Calculated properties

Nb3SiN in Cmcm, (110) surface, 6.3 Å film | r2SCAN+rVV10+SOC | calculated band gap E$_g$ 0.00 eV
1T-TiSe$_2$, Cd$_{\mathrm{Ti}}$ center, site fraction 1/9 | r2SCAN+D3(BJ) | substitution energy 4.03 eV
In2Ga2PAs3 in C2, Ge substituting for As (site 1 of 2), 1 in 12 | DFT-PBEsol | substitution energy 1.15 eV
CaLaCo4Ge4 in P4/mmm, Y substituting for La, 1 in 4 | PET-OMat-S (machine-learned potential) | substitution energy -0.03 eV